{"formula": "clean TiN(100)", "case": "F atom (bonded to Ti of the surface; one of 2 alike) of reacted octafluorocyclobutane (split into C4F6 (on Ti) and 2 × F (on Ti)), coverage 0.86 per nm²", "xc": "r²SCAN ΔSCF on r²SCAN+rVV10 geometries", "remark": "not checked against measurements; other products may be lower", "F 1s core-level shift (CLS) from F bound to C in gas-phase C4F8 after conversion to the vacuum scale by adding the adsorbate-free surface's work function [eV]": -8.01, "F 1s XPS shift due to initial-state effects, relative to C-bound F in C4F8 vapor, after adding the work function of the surface without adsorbate [eV]": -4.57, "final-state relaxation contribution to the F 1s chemical shift from fluorine bonded to carbon in the free C4F8 molecule, vacuum-referenced by adding the adsorbate-free surface's work function [eV]": -3.44}
{"formula": "Σ3 asymmetric tilt GB in fcc Ir, (771) plane of one grain facing (113) of the other, tilt axis [1-10]", "xc": "r2SCAN", "remark": "not checked against measurements", "separation work [J m⁻²]": 5.18}
{"formula": "Si2N2O (amorphous)", "case": "reaction Si-N + NH3 → Si-NH2 + H-N of one molecule with one Si-N bond, at one 1.69 Å bond picked as typical, with the attacked Si bonded to 1 O and 3 N, and the leaving N to 3 Si at angles of 90° and 156° to the bond", "xc": "r²SCAN+rVV10", "remark": "barely checked against measurements; a learned potential made the glass; probably about 0.2 eV too low, to judge by coupled cluster on molecules; the attacked bond doesn't fully break; a higher saddle may lie on the way", "barrier height ΔE‡ relative to the infinitely separated molecule and glass [eV]": 2.43, "E_act with respect to the molecule's most favorable state next to the bond [eV]": 1.51}
{"formula": "tetragonal Ta4N5", "sg": "I4/m, tetragonal", "case": "interstitial Al atom (Al_{i})", "xc": "r2SCAN", "remark": "not checked against measurements", "Al defect formation energy (reference: elemental bulk Al) [eV]": 0.43}
{"formula": "neutral Ne atom interacting with a neutral W atom in vacuum", "case": "lowest electronic state found, classical scattering by the repulsive part of the potential, by centre-of-mass energy", "xc": "scalar-relativistic MP2", "remark": "not checked against measurements", "cross section for momentum transfer at an energy of 100 eV [Å²]": 3.27, "cross section for momentum transfer at an energy of 300 eV [Å²]": 1.94, "cross section for momentum transfer at an energy of 1000 eV [Å²]": 1.03, "cross section for momentum transfer at an energy of 3000 eV [Å²]": 0.513}
{"formula": "adsorbed TMA on the clean GaP (110) facet", "case": "coverage 0.80 per nm², intact", "xc": "rev-vdW-DF2//r²SCAN+rVV10", "remark": "the same calculation in r2SCAN+rVV10 missed its lab check; counts from the monomer, though the vapour can be largely dimers", "adsorption energy E_ads (negative = exothermic) [eV]": -1.18}
{"formula": "clean W(110)", "case": "reaction MoO2Cl2 → MoCl* + O* + O* + Cl* (in which further bonds part too), 1.13 nm² cell, gas at 10 Pa", "xc": "transition-state theory on optB88-vdW//r²SCAN+rVV10", "remark": "r2SCAN+rVV10 missed its lab check on sticking probabilities; a higher saddle may lie on the way; a lower path may exist; other bonds change too; the adsorbed molecule has a nearly broken bond; with estimated vibrations", "decadic logarithm of the rate coefficient in s⁻¹ for reaction out of the adsorbed state at 250 °C": 9.9}
{"formula": "wurtzite Al0.75Sc0.25N containing 12.5 at.% gadolinium relative to total cations", "case": "stress-free, one quasi-random Al30Sc12Gd6N48 cell", "xc": "PBEsol", "longitudinal sound velocity v_33^D [km s⁻¹]": 7.52}
{"formula": "Si(111), with one H on each top Si atom", "case": "band of the Hf-N stretch of N bonded to two C and Hf (mixed with the rock of CH3 bonded to C; skeletal bend at N bonded to two C and Hf; 2 modes per cell) at the reacting site after the step Si-H* + Hf(NEtMe)4 → Si-Hf(NEtMe)3* + HNEtMe, 1.2 nm² cell", "xc": "rev-vdW-DF2", "remark": "not checked against measurements; the product may have lower forms", "surface-normal component of the infrared intensity per cell [km/mol]": 0.0}
{"formula": "amorphous SiO2 with 4.1 OH per nm²", "case": "reaction MoF6 → MoF5* + F* at a full inhibitor layer of acetylacetone (enol) (bound by Hacac → C5H7O2* + H*; 0.7 per nm²), 1.45 nm² cell, gas at 10 Pa", "xc": "transition-state theory on rev-vdW-DF2//r²SCAN+rVV10", "remark": "not checked against measurements; from a constrained structure, not a true saddle; one patch of a glass that a learned potential made; the slab has a lower form; with estimated vibrations", "decadic logarithm of the rate coefficient in s⁻¹ for reaction out of the adsorbed state at 400 °C": 4.9}
{"formula": "Ru2P", "sg": "Pnma", "case": "r2SCAN structure, axes b < a < c", "xc": "LAK", "G/A (ballistic) across (001) [×10¹⁵ S/m²]": 0.339, "G/A (ballistic) across (100) [×10¹⁵ S/m²]": 0.378, "G/A (ballistic) across (010) [×10¹⁵ S/m²]": 0.307, "G/A (ballistic) across (110) [×10¹⁵ S/m²]": 0.322, "G/A (ballistic) across (101) [×10¹⁵ S/m²]": 0.355, "G/A (ballistic) across (011) [×10¹⁵ S/m²]": 0.298}
{"formula": "gas-phase reaction SnEt3 → SnEt2 + Et", "xc": "CCSD(T)//PBE0-D3(BJ)", "reaction enthalpy for bond cleavage at 298 K [kJ/mol]": 149.9}
{"formula": "hexagonal LuCuSn", "sg": "P6_3/mmc, hexagonal", "case": "r2SCAN structure", "xc": "PBEsol", "G/A (ballistic) across (0001) [×10¹⁵ S/m²]": 0.233, "G/A (ballistic) across (10-10) [×10¹⁵ S/m²]": 0.366, "G/A (ballistic) across (11-20) [×10¹⁵ S/m²]": 0.377, "G/A (ballistic) across (10-11) [×10¹⁵ S/m²]": 0.361}
{"formula": "solid HfF4", "sg": "C2/c", "case": "etch reaction HfF4(s) + 3 H2(g) → HfH3F(g) + 3 HF(g)", "xc": "HSE06-D3(BJ)//r²SCAN+rVV10", "remark": "only r2SCAN+rVV10 has a lab check's verdict", "overall ΔE per removed atom [eV]": 8.77}
{"formula": "a-InGaZnO4", "case": "O atom (of those within 4 Å) whose 1s level changes most at an O vacancy holding one H (charge +1)", "xc": "LAK ΔSCF on r²SCAN geometries", "remark": "not checked against measurements; a learned potential made the glass; without the cell's charged background, about 0.2 eV higher per unit of positive charge; some sites aren't minima in HSE06; some sites include a lasting rearrangement of the glass", "ΔE_B(O 1s) relative to the O average in the defect-free film (mean of 48 sites) [eV]": 0.17, "O 1s core-level shift (CLS) from the mean O 1s BE of the defect-free film, minimum across 48 sites [eV]": -0.49, "O 1s chemical shift with respect to the average O 1s binding energy in the defect-free film, highest of 48 sites [eV]": 1.00, "O 1s core-level shift (CLS) from the mean O 1s binding energy of the defect-free film, averaged over the 3 sites with 1 Ga and 2 Zn nearest neighbours [eV]": 0.35, "O 1s core-level shift (CLS) from the mean O 1s binding energy of the defect-free film, averaged over the 3 sites with 2 In and 1 Ga nearest neighbours [eV]": -0.07, "average O 1s chemical shift for oxygen bonded to 2 In, 1 Ga and 1 Zn (7 sites, relative to the mean oxygen binding energy in the defect-free film) [eV]": 0.10}
{"formula": "amorphous InGaZnO_x (In/Ga/Zn molar ratio 2/3/1)", "case": "O atom (bonded to 1 In and 2 Ga; 2.07 Å from the defect) at interstitial H (charge +1; as a hydroxyl; nearest metals Ga at 2.4 Å, In at 2.4 Å, Zn at 2.5 Å, Ga at 2.6 Å and Ga at 2.9 Å)", "xc": "r2SCAN", "remark": "such values missed their lab check; a learned potential made the glass", "¹⁷O quadrupole coupling constant (C_Q) [MHz]": 4.77, "asymmetry η_Q of the quadrupole coupling tensor": 0.58}
{"formula": "clean Cu(111)", "case": "reaction Hf(NMe2)4 → C8H23HfN4* + H* (by C-H scission; Hf(NMe2)4 = tetrakis(dimethylamido)hafnium) at a full inhibitor layer of thiophene (bound by thiophene → C4H3S* + ½ H2; 4.7 per nm²), less one molecule per cell,, 1.48 nm² cell", "xc": "optB88-vdW//r²SCAN+rVV10", "remark": "not checked against measurements; a product has no bond to the surface, and might desorb", "reaction energy from the separated reactants to the adsorbed products [eV]": -0.16}
{"formula": "one Ir atom on free-standing monolayer 1H-MoS2 with two S vacancies, one in each face and as close as they can be, at 2% biaxial tension", "xc": "rev-vdW-DF2 on r²SCAN+rVV10 geometries", "remark": "the same calculation in r2SCAN+rVV10 missed its lab check", "adsorption energy at the most stable site, relative to the isolated atom (positive = bound) [eV]": 5.96, "penetration transition-state energy vs. free atom [eV]": -5.22, "relative energy of the deepest site (zero: adatom on pristine sheet) [eV]": -2.40, "relative energy of the pass-through transition state (zero: adatom on pristine sheet) [eV]": -1.65}
{"formula": "gas-phase reaction ZnH(hmds) → ZnH + hmds", "case": "hmds: bis(trimethylsilyl)amido", "xc": "PBE0-D3(BJ)", "remark": "not checked against measurements", "reaction enthalpy for bond cleavage at 298 K [kJ/mol]": 378.1, "reaction entropy at 298 K and 1 bar [J/(mol K)]": 177}
{"formula": "polar orthorhombic (Pca21) Hf0.5Zr0.5O2 with Al on 12.5% of the cation sites and F on 6.25% of the anion sites", "case": "stress-free, one quasi-random Hf14Zr14Al4O60F4 cell, single domain, axis 1 the long one and 3 along the polarization as counted from fluorite", "xc": "HSE06", "remark": "not checked against measurements; a more distorted form of the stress-free polar phase is lower", "stiffness matrix element C44 [GPa]": 79, "stiffness matrix element C55 [GPa]": 30, "stiffness matrix element C66 [GPa]": 86}
{"formula": "amorphous InGaZnO_x (In/Ga/Zn molar ratio 2/2/1)", "case": "In atom (bonded to 5 O at 2.07 to 2.31 Å), defect-free, quenched sample 1", "xc": "r²SCAN with semicore states", "remark": "such values missed their lab check, which had only other elements; a learned potential made the glass", "¹¹⁵In C_Q [MHz]": -237}
{"formula": "a-Al2O3/a-SiO2 stack", "case": "Al atom (bonded to 4 O at 1.77 to 1.98 Å and 1 Si at 2.58 Å; 1.5 Å from the defect's centre; 0.2 Å into the amorphous Al2O3 from the interface) at an O vacancy (charge 0; 0.5 Å into the amorphous SiO2 from the interface) in a stack", "xc": "HSE06 ΔSCF", "remark": "atoms' shifts narrowly missed their lab check; one small model of the interface; the frozen core made Al's shifts 12% off in test molecules", "ΔE_B(Al 2p) referenced to the average line position inside the a-Al2O3 layer without the defect [eV]": -0.29}
{"formula": "free-standing (010) slab of polar orthorhombic (Pca21) ZrO2 with 6 cation layers", "case": "polar axis c, with 2 HCl taken up on each face per 27 Å² cell", "xc": "LDA on r²SCAN+rVV10 geometries", "remark": "not checked against measurements; sensitive to the arrangement of H", "vacuum-level difference ΔE_vac between the two sides (absolute value) [eV]": 0.00}
{"formula": "clean Si(001)-2×1, with its top layer of Ge", "case": "reaction Si2H6(g) → SiH3* + SiH3* (dissociative adsorption; the two halves go to neighbouring atoms of two dimers in one row) at whichever two nearby dimer atoms give the lowest path (bare Ge and bare Ge), 2.36 nm² cell", "xc": "transition-state theory on HSE06-D3(BJ)//r²SCAN+rVV10", "remark": "r2SCAN+rVV10 missed its lab check on barriers; a lower path may exist", "log10 of the gas-surface reaction rate in s⁻¹ per free site at a reactant gas pressure of 1 Torr and 400 °C": -0.4, "log10 of the gas-surface reaction rate in s⁻¹ per free site at a reactant gas pressure of 1 Torr and 600 °C": 0.1, "log10 of the gas-surface reaction rate in s⁻¹ per free site at a reactant gas pressure of 1 Torr and 800 °C": 0.4, "log10 of the gas-surface reaction rate in s⁻¹ per free site at a reactant gas pressure of 1 Torr and 1000 °C": 0.7, "base-10 logarithm of the rate constant (s⁻¹) at 400 °C, with the adsorbed state as the initial state": 5.0, "base-10 logarithm of the rate constant (s⁻¹) at 600 °C, with the adsorbed state as the initial state": 6.5}
{"formula": "gas-phase fragmentation of SiH2=NH into SiH2N and atomic hydrogen", "case": "parent molecule: silanimine", "xc": "CCSD(T)//ωB97X-D3(BJ)", "remark": "not checked against measurements", "bond dissociation energy (BDE) at 0 K [eV]": 4.62}
{"formula": "amorphous InGaZnO_x (In/Ga/Zn molar ratio 3/1/1)", "case": "O atom (bonded to 4 In at 2.15 to 2.55 Å), defect-free, quenched sample 1", "xc": "r2SCAN", "remark": "such values missed their lab check; a learned potential made the glass", "¹⁷O quadrupole coupling constant (C_Q) [MHz]": 2.49, "asymmetry η_Q of the quadrupole coupling tensor": 0.19}
{"formula": "wurtzite Al0.75Sc0.25N with La on 16.7% of the cation sites", "case": "(0001) film at +2% biaxial strain, one quasi-random Al28Sc12La8N48 cell", "xc": "PBEsol", "remark": "not checked against measurements", "a-axis length [Å]": 3.435, "c-axis lattice constant [Å]": 5.054}
{"formula": "amorphous InGaZnO_x (In/Ga/Zn molar ratio 1/2/1)", "case": "O atom (bonded to 3 Ga at 1.84 to 1.92 Å), defect-free, quenched sample 2", "xc": "r2SCAN", "remark": "such values missed their lab check; a learned potential made the glass", "¹⁷O quadrupole coupling constant (C_Q) [MHz]": 4.27, "asymmetry η_Q of the quadrupole coupling tensor": 0.52}
{"formula": "amorphous SiOCN with 11% H (modelled as Si40O40N18C10H14)", "case": "reaction Si-O + NH3 → Si-NH2 + H-O of one molecule with one Si-O bond, at one 1.68 Å bond picked for a low transition state, with the attacked Si bonded to 2 O, 1 N and 1 C, and the leaving O to 2 Si at an angle of 153° to the bond", "xc": "r²SCAN+rVV10", "remark": "the glass is a bond-switching model; the highest of 2 saddles", "ZPE(TS) − ZPE(free gas) − ZPE(empty glass) [eV]": 0.12}
{"formula": "gaseous MnMe(CO)4⁺", "case": "quartet, cation of: tetracarbonyl(methyl)manganese", "xc": "PBE0-D3(BJ)//ωB97X-D3(BJ)", "remark": "a ground state's spin is unsure", "electronic energy difference E(doublet) − E(quartet) [eV]": 0.01, "spin-state splitting E_sextet − E_quartet (no ZPE) [eV]": 0.14}
{"formula": "epitaxial Ag strained to the in-plane lattice of Pd(111)", "case": "3 monolayers", "xc": "r²SCAN+rVV10", "remark": "the program warned about an electronic state; the slab's magnetism may be an artefact", "work function [eV]": 4.69, "shortest distance between the first layer and substrate Pd atoms [Å]": 2.82, "mean Bader charge per first-layer atom [e]": 0.06, "abs(μ_spin) per atom (Hirshfeld, top layer) [μB]": 0.00, "surface d-band center vs. E_F, top layer [eV]": -4.50}
{"formula": "Ti(SH)2⁻ + SH channel of dissociative attachment to Ti(SH)3 in the gas phase", "xc": "CCSD(T)//ωB97X-D3(BJ)", "remark": "not checked against measurements; a ground state's spin is unsure", "thermochemical threshold at 0 K [eV]": 2.08}